r2SCAN+rVV10 run on HfSbSiSe6 in C2/m finished: crystallographic density D_x = 5.50 g/cm³, energy above the convex hull of competing phases = 50 meV per atom, crystal binding energy relative to isolated atoms = 4.11 eV per atom
DFT-PBEsol run on Nb3WC4 in Pmmn finished: G-modulus = 197 GPa, Young's modulus of elasticity = 495 GPa
DFT-r2SCAN run on CsNa2YBi2 in P-4 finished: computed VBM–CBM gap = 1.2 eV
diffusion Monte Carlo on cohesion (with LDA's fixed nodes, against r2SCAN) run on ScBe3AlC3 in R3m finished: diffusion Monte Carlo correction to the cohesive energy = -0.23 eV per atom
r2SCAN+rVV10 run on InSiTe3 in R-3 finished: ΔH_f = -0.3 eV per atom
DFT-r2SCAN run on ZrNbSi2 in Pmmn finished: ΔH_f = -0.8 eV per atom
r2SCAN+U run on LiFe(SO4)F in P-1 finished: largest atom-resolved magnetic moment = 3.48 μ_B, magnetisation μ_0M = 0.00 T, E(lowest non-FM order) − E(FM) = -4 meV per magnetic atom
DFT-r2SCAN run on tetragonal MnFeAs in P4/nmm finished: crystallographic density D_x = 7.03 g/cm³, energy above the convex hull of competing phases = 4 meV per atom, crystal binding energy relative to isolated atoms = 3.88 eV per atom, D(E_F) = 0.34 per eV per atom
DFT-r2SCAN run on InGeO in R-3m finished: volume = 17 Å³ per atom
DFT-r2SCAN run on Ti4As3(211) slab in I-43d finished: surface energy = 1.4 J m-2
DFT-r2SCAN run on PtGe3 in R-3m finished: volume = 20 Å³ per atom
r2SCAN+rVV10 run on Cu2MoTe5 in P-1 finished: crystallographic density D_x = 6.74 g/cm³, energy above the convex hull of competing phases = 49 meV per atom, crystal binding energy relative to isolated atoms = 3.45 eV per atom, D(E_F) = 0.26 per eV per atom